{"formula": "MnFe3In4O12", "sg": "P-6m2, #187", "xc": "r²SCAN+U", "volume [Å³/atom]": 11.8}
{"formula": "SrZn2MoN4", "sg": "I-42m, #121", "xc": "r²SCAN", "volume [Å³/atom]": 13.4}
{"formula": "InAlSn", "sg": "Imm2, #44", "xc": "r²SCAN", "volume [Å³/atom]": 23.8}
{"formula": "Sc3InN4", "sg": "P63/mmc", "xc": "r²SCAN", "volume [Å³/atom]": 13.7}
{"formula": "La3NiO4", "sg": "R-3m, #166", "xc": "r²SCAN", "volume [Å³/atom]": 16.4}
{"formula": "CdBeSe2", "sg": "I-42d, #122", "xc": "r²SCAN+rVV10", "volume [Å³/atom]": 21.9}
{"formula": "LiMoCo2B8", "sg": "Amm2", "xc": "r²SCAN", "volume [Å³/atom]": 8.0}
{"formula": "nickel(I) fluoride", "sg": "P42/mmc, #131", "xc": "r²SCAN+U", "volume [Å³/atom]": 12.3}
{"formula": "Cu5InO4", "sg": "P2/c", "xc": "r²SCAN", "volume [Å³/atom]": 12.2}
{"formula": "Cu2TiO4", "sg": "Imma, #74", "xc": "r²SCAN", "volume [Å³/atom]": 10.5}
{"formula": "BaCuFeO3", "sg": "P4/nmm, #129", "xc": "r²SCAN+U", "volume [Å³/atom]": 14.2}
{"formula": "As4Te4", "sg": "P21/c, #14", "xc": "r²SCAN+rVV10", "volume [Å³/atom]": 32.0}